Calculated properties

Crystal & Space group & System & Method & Result \\
\hline
MoZrN$_{2}$ & P$\bar{6}$m2, hexagonal & P = 2.5 GPa & PW91 & density of states within about 0.2 eV of the Fermi level 0.526 states/eV per atom; mean Fermi velocity 2.640 10⁵ m/s \\
RbLiH2O2 & Pm & - & PBEsol & energy of formation -1.41 eV per atom \\
ottemannite Sn2S3 & Pnma & +0.75% shear strain between [010] and [001] & rev-vdW-DF2 & hole mass (harmonic mean over directions) 0.719 m_e; energy relative to the unstrained cell 0.075 meV/atom; shear stress 0.143 GPa \\
NbCrCSi & R3m, rhombohedral & -1.6% (0001) biaxial strain & PBEsol & strain normal to the (0001) plane 1.385 % \\
Ti2CuAl & Pmmm & - & r²SCAN & density of states within about 0.2 eV of the Fermi level 0.830 states/eV per atom; mean Fermi velocity 3.599 10⁵ m/s \\
RbAgO & I4/mmm & -1% biaxial strain in the (100) plane & WC & energy relative to the unstrained cell 0.801 meV/atom; mean in-plane stress, positive in tension -0.538 GPa \\
SbNbTe4 & P-6m2 & +1.2% uniaxial strain along [1-100] & PBE+D3(BJ) & theoretical band gap 0.00 eV \\
ordered MoS$_{0.5}$SeTe$_{0.5}$ & P3m1, trigonal & +0.5% (0001) biaxial strain & PBE+D3(BJ) & theoretical band gap 0.35 eV \\